{"compound": "polar o-phase (Pca21) HfO2 (111) film with 6 layers of metal ions and vacuum on both sides", "system": "polar axis c, with 1 × (OH⁻ added on the positive face and H⁺ added on the negative face), doped with 1 Ti for Hf per 45 Å² cell, dopants in the outermost cation layer at the polarization's negative face", "method": "PBEsol on r2SCAN+rVV10 geometries", "remark": "not checked against measurements", "dopant solution energy (rutile TiO2 consumed, monoclinic HfO2 formed) [eV per Ti]": 0.081}